When CeYO₂S in P3m1, no. 156 is calculated with r2SCAN, the CBM effective mass is 2.70 m_0.

When silver tantalate in Pnma, no. 62 is calculated with r2SCAN, the CBM effective mass is 0.49 m_0.

We ran r2SCAN+rVV10 on C₂H₈Cl₂N₄O₂Zn in P1̄, no. 2 and found that its CBM effective mass is 0.68 m_0.

When RhSi₃P₂ in P1, no. 1 is calculated with r2SCAN, the CBM effective mass is 0.35 m_0.

We ran r2SCAN+rVV10 on Rb₃Bi₂USe₆ in C2/m, no. 12 and found that its CBM effective mass is 0.69 m_0.

When Sr3Fe2RhO9 in P-3m1 is calculated with r2SCAN+U, the CBM effective mass is 1.30 m_0.

We ran r2SCAN on Mg2V2O7 in C2/c and found that its CBM effective mass is 5.00 m_0.

We ran r2SCAN on NaTl(SO₄)₂ in C2/m, no. 12 and found that its CBM effective mass is 1.30 m_0.

We ran r2SCAN+rVV10 on C₆H₁₀N₈O₈Zn₃ in P2₁/c, no. 14 and found that its CBM effective mass is 8.40 m_0.

We ran r2SCAN+rVV10 on Cs8In2O7 in P21/c and found that its CBM effective mass is 0.39 m_0.

We ran r2SCAN+rVV10 on UO₂(O₂)·4H₂O in C2/c, no. 15 and found that its CBM effective mass is 15.00 m_0.

When AgSc(SeO3)2 in Pnma is calculated with r2SCAN, the CBM effective mass is 2.30 m_0.